Q: What does vdW-DF-C09 give for Li4Ag4Se3S (Cm)?
A: The enthalpy of mixing ΔH_mix from the Pmn21 end members LiAgS and LiAgSe is 0.745 meV atom⁻¹.